First-principles data

## InIr6Sc5 (Immm, no. 71)
DFT (r2SCAN) results
NN Sc–Ir separation: 2.75 Å
NN Ir–In separation: 2.81 Å

## B24Ca3La (Cmmm, no. 65)
DFT (r2SCAN) results
5d orbital population per La atom (occupied states): 1.6
band center ε_5d − E_F of occupied La states: -5.01 eV
4f orbital population per La atom (occupied states): 0.2
band center ε_4f − E_F of occupied La states: -3.15 eV
2p orbital population per B atom (occupied states): 2.5
band center ε_2p − E_F of occupied B states: -5.34 eV